First-principles data

* Zn2Fe3CrO8 (space group R-3m): r2SCAN+U incompressibility 188 GPa
* CuCo4GaS8 (space group F-43m): r2SCAN meta-GGA incompressibility 120 GPa